Task: estimate the DFT (LDA) result for Si2VMo2N5 (R3m).
Answer: theoretical band gap 0.0 eV